Simulation summary

At the r2SCAN+U+rVV10 level, K$_{2}$MnBr$_{4}$ (potassium manganese bromide) in P2$_{1}$/m shows a VB1–VB2 splitting in the spin channel of the VBM of 0.00 eV.
According to r2SCAN+U, Ba$_{4}$Mn$_{2}$PtO$_{10}$ (barium manganese platinum oxide) in Cmce has a VB1–VB2 splitting in the spin channel of the VBM of 0.00 eV.
At the r2SCAN meta-GGA level, Na$_{3}$PuO$_{6}$ in P2$_{1}$/c shows a VB1–VB2 splitting in the spin channel of the VBM of 0.00 eV.
According to r2SCAN+rVV10, PtK$_{5}$O$_{2}$Te in P4/mmm has a VB1–VB2 splitting in the spin channel of the VBM of 0.25 eV.
According to r2SCAN+rVV10, UHTe$_{2}$ in R3m has a VB1–VB2 splitting in the spin channel of the VBM of 0.00 eV.
According to r2SCAN meta-GGA, CsNa$_{2}$TcO$_{4}$ (cesium sodium technetium oxide) in I$\bar{4}$2m has a VB1–VB2 splitting in the spin channel of the VBM of 0.15 eV.
According to r2SCAN meta-GGA, GdCu2InO4 in P-3m1 has a VB1–VB2 splitting in the spin channel of the VBM of 0.00 eV.
At the r2SCAN meta-GGA level, BaF$_{3}$ (barium fluoride) in P2$_{1}$/m shows a VB1–VB2 splitting in the spin channel of the VBM of 0.00 eV and a separation of the valence-band edges of the two spin channels of 0.10 eV.
According to r2SCAN+U, SrNiF$_{4}$ (strontium nickel fluoride) in P2$_{1}$/c has a VB1–VB2 splitting in the spin channel of the VBM of 0.00 eV.
At the r2SCAN meta-GGA level, Y$_{5}$Os$_{2}$O$_{12}$ (yttrium osmium oxide) in C2/m shows a VB1–VB2 splitting in the spin channel of the VBM of 0.00 eV.
At the r2SCAN+rVV10 level, Ca$_{4}$BiS$_{2}$ (calcium bismuth sulfide) in Cmcm shows a VB1–VB2 splitting in the spin channel of the VBM of 0.06 eV.
At the r2SCAN meta-GGA level, Rb2Sr2IrO6 in C2/m shows a VB1–VB2 splitting in the spin channel of the VBM of 0.00 eV.
At the r2SCAN+U level, VBaOF$_{4}$ in Pca2$_{1}$ shows a VB1–VB2 splitting in the spin channel of the VBM of 0.00 eV and a separation of the valence-band edges of the two spin channels of 2.02 eV.
According to r2SCAN meta-GGA, CsGdCr$_{2}$O$_{8}$ (cesium gadolinium chromium oxide) in P$\bar{3}$m1 has a VB1–VB2 splitting in the spin channel of the VBM of 0.00 eV.
According to r2SCAN meta-GGA, PuSmN$_{2}$Br in P2$_{1}$/m has a VB1–VB2 splitting in the spin channel of the VBM of 0.00 eV.
According to r2SCAN+U, BaCoO2 in P3121 has a VB1–VB2 splitting in the spin channel of the VBM of 0.00 eV.